NbLuO4 in P-4m2, tetragonal (at 5 GPa) was studied in GGA-PBE, where its volume equals 11.2 Å³/atom.
Ir3TiO8 in C2/m, monoclinic was studied in GGA-PBE, where its density of states within about 0.4 eV of the Fermi level equals 0.411 states/eV per atom.